DFT results

cubic ThN(100) deposited on cubic MgS(100) by r²SCAN+rVV10 with HSE06 band edges (remark: this method failed a lab check: a barrier's change between two metals on one substrate) => electron barrier 1.32 eV, hole barrier 2.51 eV
cubic CaTe(100)/anti-Ruddlesden-Popper Ca$_4$P$_2$O(001) heterojunction, fit 2 by r²SCAN+rVV10 with HSE06 band edges => valence offset (film less substrate) -0.338 eV, conduction offset (film less substrate) -0.350 eV